Computed values

HfO2 with the monoclinic P21/c structure and dual cation substitution by Mg (3.12%) and Nb (6.25%), stress-free, one quasi-random Hf29Nb2MgO64 cell
functional: r2SCAN+rVV10
density: 9.775 g/cm³
effective polar phonon frequency: 341 cm-1

Mn(C11H12N)(CO)3 crystal, molecular crystal, space group P-1, 2 formula units per primitive cell
functional: rev-vdW-DF2
density: 1.566 g/cm³
lowest optical phonon wavenumber at Γ: 29 cm-1

Co2Si [Pnma], randomly placed Co vacancies, 6.2 per 100 lattice sites, or 9% of the Co sites, begun with parallel moments
functional: GGA-PBEsol
density: 7.47 g/cm³
volume change from the perfect crystal with as many sites (uncertain by 0.5 points or more): -2.2 %

tetragonal (P42/nmc) phase of HfO2 doped with La on 6.25% of cation sites, with 1.56% of the O sites vacant for charge compensation, clamped to the polar phase's (111) plane at +3% biaxial strain, in its own lowest orientation, one quasi-random Hf30La2O63 cell
functional: r2SCAN+rVV10
remark: the tetragonal cell is distorted, and is tetragonal only on average
density: 9.963 g/cm³
effective polar phonon frequency: 226 cm-1

wurtzite ZnO with Ce on 2.08% of the cation sites and compensating vacancies on 2.08% of the cation sites, stress-free, one quasi-random Zn46CeO48 cell
functional: r2SCAN+rVV10
density: 5.782 g/cm³
effective polar phonon frequency (perpendicular to c): 341 cm-1
effective polar phonon frequency (along c): 366 cm-1

solid Ta(iPr-amd)(C5Me5)(NtBu), molecular crystal, space group P212121, 4 formula units per primitive cell
functional: rev-vdW-DF2
density: 1.505 g/cm³
shortest lattice constant: 9.036 Å
middle lattice constant: 14.744 Å
longest lattice constant: 17.514 Å

NiSi [Pnma], randomly placed Sn atoms on Si sites, 12.0 per 100 lattice sites, or 24% of the Si sites
functional: GGA-PBEsol
density: 6.96 g/cm³
volume change from the perfect crystal with as many sites (uncertain by 0.5 points or more): 9.3 %

tetragonal (P42/nmc) phase of HfO2 doped with Lu on 6.25% of cation sites, with 1.56% of the O sites vacant for charge compensation, clamped to the polar phase's (111) plane at -2% biaxial strain, in its own lowest orientation, one quasi-random Hf30Lu2O63 cell
functional: r2SCAN+rVV10
remark: the tetragonal cell is distorted, and is tetragonal only on average
density: 10.462 g/cm³
effective polar phonon frequency: 241 cm-1

solid Zn2(C6H14O2PSe2)4 (C6H14O2PSe2 has SMILES CC(C)OP(=[Se])([Se-])OC(C)C), molecular crystal, space group C2/c, 2 formula units per primitive cell
functional: rev-vdW-DF2
density: 1.881 g/cm³
lattice constant along the unique axis: 17.111 Å

solid Fe(C19H33)(C5H5) (C19H33 has SMILES CCCCCCCCCCCCCCc1ccc[cH-]1), molecular crystal, space group C2/c, 4 formula units per primitive cell
functional: rev-vdW-DF2
density: 1.251 g/cm³
lattice constant along the unique axis: 7.663 Å

Ir [Fm-3m], randomly placed In atoms on Ir sites, 2.9 per 100 lattice sites
functional: GGA-PBEsol
density: 22.2 g/cm³
volume change from the perfect crystal with as many sites (uncertain by 0.5 points or more): 1.0 %

solid Sn(C10H20NO3)(OtBu) (C10H20NO3 has SMILES CC(C)([O-])CN(CC[O-])CC(C)(C)[O-]), molecular crystal, space group P21/c, 8 formula units per primitive cell
functional: rev-vdW-DF2
density: 1.519 g/cm³
lattice constant along the unique axis: 10.378 Å

vacancy-compensated Tm-doped Pca2₁ HfO2, Tm on 6.25% of cation sites and vacancies on 1.56% of O sites, stress-free, one quasi-random Hf30Tm2O63 cell
functional: r2SCAN+rVV10
density: 10.404 g/cm³
effective polar phonon frequency: 306 cm-1

TiSi2 [Fddd], randomly placed Ga atoms on Si sites, 11.9 per 100 lattice sites, or 18% of the Si sites
functional: GGA-PBEsol
density: 4.63 g/cm³
volume change from the perfect crystal with as many sites (uncertain by 0.5 points or more): 3.2 %

NiAl intermetallic [Pm-3m], random substitution of aluminum by hafnium, 11.8 per 100 lattice sites, or 24% of the Al sites
functional: GGA-PBEsol
remark: not fully relaxed
density: 7.93 g/cm³
volume change from the perfect crystal with as many sites (uncertain by 0.5 points or more): 9.0 %

solid C10H20ClN2Sb (SMILES CC(C)(C)[N]1C=C[N](C(C)(C)C)[Sb]1[Cl]), molecular crystal, space group Pbca, 8 formula units per primitive cell
functional: rev-vdW-DF2
remark: the crystal's bond lengths may be wrong, to judge by measurements
density: 1.647 g/cm³
shortest lattice constant: 10.907 Å
middle lattice constant: 11.477 Å
longest lattice constant: 20.969 Å
lowest optical phonon wavenumber at Γ: 10 cm-1